Simulation summary

Crystal	Symmetry	Case	Method	Remark	Result
L12 Ni3Ge	Pm-3m	(110) surface, ending in NiGe over 2 Ni and, on the other side, ending in 2 Ni over NiGe	r2SCAN	-	mean E_surf 2.20 J m-2; mean surface stress (fxx + fyy)/2 (tension positive) 1.4 N/m
Cd2HgSeS2	Cmc21, No. 36	Tb dopant on a Hg site (Tb_Hg), under the most favorable growth conditions for the defect	r2SCAN+rVV10 with HSE06 band edges	-	E_form (EF at midgap) 0.65 eV
ordered Mg0.5Zn0.5O (11-20) surface	P3m1, No. 156	MgZnO2-terminated, with MgZnO2 beneath	r2SCAN	-	outward shift δz of outer Mg atoms with respect to mid-slab -0.20 angstrom; outward shift δz of outer Zn atoms with respect to mid-slab -0.01 angstrom
Gd2BiO2	I4/mmm	dilute Ca solute	r2SCAN	it replaces Gd; with a chemical potential of -2.88 eV for the replaced atom	enthalpy of solution from the pure element -1.88 eV
SrPtAs	P63/mmc	(0001) surface, ending in half a plane of Sr over PtAs	r2SCAN	-	electron work function 1.50 eV
AuScSi (10-11) surface	P-6m2, No. 187	terminated by a half-occupied layer of Au, with Sc beneath	r2SCAN	-	electron work function 3.60 eV
ZnRu3Mn3P4 (0001) surface	P-6m2, No. 187	terminated by Zn (out of Mn3ZnP), with Ru3P3 beneath	r2SCAN	-	electron work function 4.25 eV
ordered BeGeAs1.5P0.5	C2, No. 5	O dopant on a P site (O_P)	r2SCAN with HSE06 band edges	-	charge-state transition level (+1/0) referenced to the VBM 0.04 eV; charge-state transition level (+1/0) under the CBM 1.29 eV; charge-state transition level (0/−1) referenced to the VBM 0.66 eV; charge-state transition level (0/−1) under the CBM 0.67 eV; charge-state transition level (−1/−2) referenced to the VBM 1.09 eV; charge-state transition level (−1/−2) under the CBM 0.24 eV